formula & symmetry & method & result & experimental value \\
\hline
WNi & No. 141 & r2SCAN & formation energy 0.23 eV/atom & - \\
LuVSi & No. 189 & r2SCAN & calculated energy gap 0.00 eV & - \\
ordered In₀.₅Al₀.₅N & No. 33 & G0W0 from r2SCAN & calculated E_g,dir − E_g (G0W0, no excitonic effects) 0.00 eV & - \\
BeAlAsTe & No. 160 & r2SCAN+rVV10 & bulk elastic modulus 68 GPa & - \\
NpPd2Sb & Fm-3m & r2SCAN+rVV10 & crystallographic density D_x 11.91 g/cm^3; decomposition energy ΔE_d (compound minus competing phases) 97 meV per atom; crystal binding energy relative to isolated atoms 4.83 eV/atom; electronic DOS g(E_F) 0.40 per eV per atom & - \\
YGeO₃ & No. 14 & r2SCAN & formation energy -2.66 eV/atom & - \\
AlF3 & P6322 & r2SCAN & calculated energy gap 9.12 eV & AlF3 (R-3c): band gap = 11.0 eV (approximate value) \\
Si6B7P7H36 & R3m & DD-r2SCANH & calculated energy gap 7.24 eV & - \\